Crystal, Case, Theory, Remark, "Ionization energy of occupied level 1, counted from the highest, degenerate levels grouped [eV]", "Ionization energy of occupied level 2, counted from the highest, degenerate levels grouped [eV]", "Ionization energy of occupied level 3, counted from the highest, degenerate levels grouped [eV]", "Ionization energy of occupied level 4, counted from the highest, degenerate levels grouped [eV]", "Ionization energy of occupied level 5, counted from the highest, degenerate levels grouped [eV]", "Ionization energy of occupied level 6, counted from the highest, degenerate levels grouped [eV]"
gaseous Si(NCO)2, name: bis(isocyanato)silicon, G0W0@ωB97X-D3(BJ)//ωB97X-D3(BJ), -, 9.8, 11.6, 11.9, 12.4, 13.1, 16.1
gaseous RhFCl, name: chlorofluororhodium, G0W0@ωB97X-D3(BJ)//ωB97X-D3(BJ), not checked against measurements, 10.6, 11.0, 11.4, 12.1, 12.3, 13.1
gaseous WF5(OEt), name: ethoxopentafluorotungsten, G0W0@ωB97X-D3(BJ)//ωB97X-D3(BJ), not checked against measurements, 12.7, 12.8, 14.3, 14.6, 14.6, 14.7
gaseous BBr2I, name: dibromoiodoborane, G0W0@ωB97X-D3(BJ)//ωB97X-D3(BJ), -, 10.0, 10.4, 11.1, 12.7, 13.6, 14.1